First-principles data

V_O–F complex near the m-HfO2(001)/a-SiO2 interface, 0.2 Å into the monoclinic HfO2 from interface 1; r2SCAN (remark: one site in one model; the defect moves or rebonds away from this site; includes a wider rearrangement of the stack; its depth differs with its charge; not checked against measurements); passivation reaction energy (negative if exothermic) exchanging atoms with F2 molecules (Fermi level at mid-gap of monoclinic HfO2) -3.87 eV; passivation reaction energy (negative if exothermic) from HF, releasing 1/2 H2 (Fermi level at mid-gap of monoclinic HfO2) -1.05 eV